Simulation summary

| crystal | space group | case | theory | remark | result |
|---|---|---|---|---|---|
| La2Mn17 | #166 | - | GGA-PBEsol | doubtful | net magnetic moment μ 0.27 μB/atom |
| manganese fluorotitanate (MnTiF6) | #2 | - | HSE06 | - | computed energy band gap 3.97 eV |
| stannite Cu2ZnSiTe4 | - | - | PET-OMat-S (machine-learned potential) | - | volume per atom 27.3 Å^3/atom |
| FeNi7 | #187 | - | r²SCAN | - | near-Fermi-level density of states (DOS, window half-width ≈ 0.2 eV) 1.226 states/eV per atom; spin polarization P close to the Fermi level -77.53 %; maximum site-projected spin moment 3.179 μ_B; orbital magnetic moment of the most magnetic element 0.053 μ_B |
| Hf4SnSe6Te4 | P3m1 | - | SG4 | doubtful: it includes the strain energy of another functional's geometry | formation energy per atom -0.93 eV atom⁻¹ |
| La4AsTe3 | #166 | - | GGA-PBEsol | - | computed energy band gap 0.00 eV |
| BaCaNi2Si2 | P4mm | - | GGA-PBEsol | - | near-Fermi-level density of states (DOS, window half-width ≈ 0.2 eV) 0.708 states/eV per atom |
| Ag2In2S3Te | #5 | - | GGA-PBEsol | without LO-TO splitting | highest-frequency Γ mode without LO–TO splitting 300 cm^-1 |
| LaPtGa2 | #65 | - | PET-OMat-S (machine-learned potential) | without LO-TO splitting | highest-frequency Γ mode without LO–TO splitting 216 cm^-1 |
| Sr2CrNbO6 | #12 | no spin | r²SCAN | doubtful: it includes the strain energy of another functional's geometry | E − E(FM start) 2090 meV per Cr atom |
| VNi | #38 | - | SevenNet-0 (machine-learned potential) | - | lowest zone-center optical phonon frequency (negative if imaginary) 17.24 cm^-1 |
| In4Sn4Bi3Sb | #215 | at 0.5 GPa | r²SCAN | doubtful | near-Fermi-level density of states (DOS, window half-width ≈ 0.4 eV) 0.313 states/eV per atom |